compound  space group  functional  result
Co2Ni2PdAs  No. 63  r2SCAN  bulk modulus 188 GPa
MnGaSi  No. 139  r2SCAN  formation energy -0.16 eV/atom
Cr3CoB2  No. 42  r2SCAN  volume 9.0 Å³/atom
YScTe3  No. 15  r2SCAN+rVV10  volume 32.1 Å³/atom